Simulation summary

Within LDA, the (11-20) surface of RbLiO (P63/mmc) (6.8 Å film) is found to have an electron affinity χ of 1.13 eV.

Within r²SCAN, Mg$_3$PbS$_3$Se$_3$Sn$_2$ (Cm, No. 8) (remark: doubtful) is found to have an electron effective mass of 0.31 m_e.

Within B3LYP, ordered InP$_{0.75}$As$_{0.125}$Sb$_{0.125}$ (Cm, No. 8) is found to have a theoretical band gap of 0.57 eV.

CoFe (R$\bar{3}$m, No. 166) was studied in PBE, where its lattice parameter a equals 2.538 Å and its unit-cell parameter c equals 12.26 Å.

Within PBE, a Ge substitutional on Sb (GeSb) (site 1 of 2) in Al$_6$AsPSb$_4$ (P2, No. 3) (1 of 8 replaced) is found to have a lattice parameter a of 5.952 Å, a lattice parameter b of 5.954 Å, a unit-cell parameter c of 9.563 Å, a mean distance between the dopant and its 4 nearest neighbours of 2.490 Å and a relative change in volume per atom of -1.846 %.

Within PBE, a neutral native Si interstitial (Si$_{i}$) in ordered ZrGe$_{0.5}$Si$_{0.5}$O$_4$ (I$\bar{4}$, No. 82) (24-atom simulation cell) is found to have a maximum atomic displacement in the host lattice of 1.517 Å.

Within optB88-vdW, NbSnS2Se2 (P3m1) is found to have an average DOS within approximately ±0.4 eV of the Fermi level of 0.392 states/eV per atom.

A Te substitutional on S (TeS) (site 2 of 3) in MoNbS$_3$Se (P3m1, No. 156) (1 of 12 replaced) was studied in PBE+D3(BJ), where its lattice parameter a equals 3.276 Å, its unit-cell parameter c equals 12.24 Å, its mean distance between the dopant and its 3 nearest neighbours equals 2.704 Å and its relative change in volume per atom equals 2.513 %.

A two-dimensional (2D) nanosheet of MnS$_2$ (manganese disulfide) (P$\bar{1}$, No. 2) (layer count 1) was studied in PBE+D3(BJ), where its cleaving energy equals 0.44 J/m^2.

CoCrIrPb (F$\bar{4}$3m, No. 216) was studied in PET-OMat-S (machine-learned potential), where its K$_0$ equals 148 GPa.

Within PBE, the (001) surface plane of TaSi$_2$ (tantalum disilicide) (Fddd, No. 70) (13.0 Å slab) is found to have a surface energy per unit area of 2.21 J/m^2.

A sheet of ZnSiTe3 (R3m) (3 layers) was studied in WC (remark: doubtful), where its E$_{vac}$ − E$_F$ equals 4.66 eV.

Within PET-OMAD-S (machine-learned potential), ordered Ge$_{0.25}$Sn$_{0.75}$ (R3m, No. 160) is found to have a volume of 31.7 Å^3/atom.

Within PBE, the CoFe$_4$Ni$_2$ (0001) surface (R$\bar{3}$m, No. 166) (5.7 Å slab) is found to have an E$_{vac}$ − E$_F$ of 3.75 eV.

orthorhombic HfNbVTiO8 (#47) was studied in r²SCAN, where its theoretical band gap equals 0.00 eV.

Within r²SCAN, NiSi$_4$Ti (P4/mmm, No. 123) is found to have an average DOS within approximately ±0.2 eV of the Fermi level of 0.350 states/eV per atom.

the ordered In$_{0.6}$Ga$_{0.4}$P$_{0.8}$As$_{0.2}$ (010) surface (Imm2, No. 44) (8.1 Å slab) was studied in PET-OMAD-S+D3(BJ) (machine-learned potential), where its surface energy per unit area equals 0.97 J/m^2.

Within PBE, O substituting for N (site 3 of 4) in Sc5InN6 (P2/m) (1 in 12) is found to have a lattice parameter a of 5.571 Å, a lattice parameter b of 3.218 Å, a unit-cell parameter c of 7.868 Å, a mean distance between the dopant and its 6 nearest neighbours of 2.307 Å and a relative change in volume per atom of -0.279 %.

the K$_4$P$_2$Zn (11$\bar{2}$0) surface (R$\bar{3}$m, No. 166) (14.1 Å slab) was studied in HSE06@PBE, where its theoretical band gap equals 1.05 eV.

An As substitutional on S (As$_{S}$) in MoS$_2$Te$_2$V (P$\bar{6}$m2, No. 187) (25% As doping) was studied in LDA, where its total spin magnetic moment of the cell equals 0.006 μ_B and its highest spin magnetic moment among all atomic sites equals 0.004 μ_B.

In the lab, undoped AlN (P63mc) shows a band gap of 6.1 eV (direct). Within PBE+D3(BJ), a neutral vacant Al site (VAl) in AlN (aluminum nitride) (36-atom simulation cell) is found to have a theoretical largest eigenvalue gap in the neighborhood of the Fermi level of 3.237 eV and a theoretical HOMO-LUMO energy gap ΔE$_{HL}$ of 0.375 eV.

The (11$\bar{2}$0) surface plane of LiGaSe$_2$ (LGSe) (R3m, No. 160) (4.1 Å slab) was studied in r2SCAN+D3(BJ) (remark: doubtful: it includes the strain energy of another functional's geometry), where its surface energy per unit area equals 0.33 J/m^2.

the LiScTe$_2$ (11$\bar{2}$0) surface (R3m, No. 160) (9.2 Å slab) was studied in HSE06, where its ionization potential equals 5.17 eV.

the CuPt-ordered In$_{0.5}$Al$_{0.5}$P (11$\bar{2}$0) surface (R3m, No. 160) (8.1 Å slab) was studied in rVV10 (remark: doubtful: it includes the strain energy of another functional's geometry), where its surface energy per unit area equals 0.85 J/m^2.